Calculated properties

| formula | space group | system | method | mean distance to the closest neighbouring atom [angstrom] | film thickness (nucleus to nucleus) [angstrom] | minimum interatomic distance [angstrom] |
|---|---|---|---|---|---|---|
| Ca2AgIn | Fm-3m | (110) surface, 10.5 Å film | DFT (PBEsol) | 3.061 | 8.239 | 2.981 |